## Bi3Se4 (R-3m), Al substituting for Bi (site 2 of 2), 1 in 12
rev-vdW-DF2 results
ΔE$_{sub}$: -0.41 eV

## rock salt CTi (#225), $\mathrm{Ge_{Ti}}$, substituted fraction x = 1/16
PET-MAD-S 1.6 (machine-learned potential) results
ΔE$_{sub}$: 5.54 eV

## LiLa2FeO6 (R-3), S substituting for O, 1 in 24
r²SCAN results
remark: not the ground state
ΔE$_{sub}$: 3.81 eV

## In$_3$Se$_4$, $\mathrm{Pb_{In}}$ (6-fold site) in a sheet, substituted fraction x = 1/12
r²SCAN results
ΔE$_{sub}$: 0.21 eV

## ZrPS (C2/m), Br substituting for S, 1 in 10
LDA results
remark: doubtful: it includes the strain energy of another functional's geometry
ΔE$_{sub}$: 0.08 eV

## tetrataenite (FeNi), $\mathrm{W_{Fe}}$, substituted fraction x = 1/16
LDA results
remark: doubtful: it includes the strain energy of another functional's geometry
ΔE$_{sub}$: -0.12 eV

## Cu$_2$HgSe$_2$SiTe$_2$ (#5), $\mathrm{I_{Se}}$, substituted fraction x = 1/8
PET-MAD-S 1.6+D3(BJ) (machine-learned potential) results
ΔE$_{sub}$: 0.80 eV

## AuNiSn$_6$ (#12), $\mathrm{As_{Sn}}$ (site 3 of 4), substituted fraction x = 1/24
r2SCAN+rVV10+SOC results
remark: doubtful: it includes the strain energy of another functional's geometry
ΔE$_{sub}$: -0.11 eV

## GaInO$_4$Zn (#160), $\mathrm{H_{Ga}}$, substituted fraction x = 1/4
r²SCAN results
ΔE$_{sub}$: 6.21 eV

## Ga5P3Se3 (Pm), Cl substituting for Se (3-fold site), 1 in 9
PET-OMAD-S (machine-learned potential) results
ΔE$_{sub}$: 0.07 eV

## CoPSe (#29), $\mathrm{Si_{P}}$, substituted fraction x = 1/8
r2SCAN+rVV10 results
ΔE$_{sub}$: 1.38 eV

## Ga$_2$NTi$_3$ (#213), $\mathrm{S_{N}}$, substituted fraction x = 1/4
BEEF-vdW results
ΔE$_{sub}$: 0.54 eV

## Ca$_2$InZn$_3$ (#8), $\mathrm{Ag_{In}}$, substituted fraction x = 1/4
HSE results
ΔE$_{sub}$: 0.49 eV

## CrB-type ScSi, scandium-site sodium, 1 out of 14
r2SCAN+SOC results
remark: doubtful: it includes the strain energy of another functional's geometry
ΔE$_{sub}$: 2.40 eV

## K$_2$S$_3$Te (#14), $\mathrm{Sb_{Te}}$, substituted fraction x = 1/4
GAM results
ΔE$_{sub}$: 0.14 eV

## In$_3$N$_2$P (#1), $\mathrm{Ge_{N}}$ (site 3 of 4), substituted fraction x = 1/8
r²SCAN results
ΔE$_{sub}$: 0.94 eV